Computed values

polar Pca2₁ Hf0.25Zr0.75O2 containing Ga on 12.5% of cation sites together with compensating O-site vacancies on 3.12% of O sites, zero stress, one Zr21Hf7Ga4O62 SQS supercell, coherent switching path through the t-phase | HSE06 on r2SCAN+rVV10 geometries (remark: not checked against measurements; the polar phase is strongly distorted; the reversed state isn't stable) | kinetic barrier to reach the tetragonal polymorph: 8.0 meV per formula unit
polar Pca2₁ HfO2 containing Sr on 6.25% of cation sites together with compensating O-site vacancies on 3.12% of O sites, film orientation (111), biaxial strain +2%, one Hf30Sr2O62 SQS, switching path: uniform, via tetragonal | r2SCAN+rVV10 (remark: not checked against measurements; the polar phase is strongly distorted; the tetragonal structure is distorted; the reversed state isn't stable) | kinetic barrier to reach the tetragonal polymorph: 16.5 meV per formula unit